Calculated properties

- La2MgNbO6 (space group #14), N interstitial (N_i): r2SCAN (remark: with one O atom pushed out of its site) volume change on inserting one N atom 6.1 Å3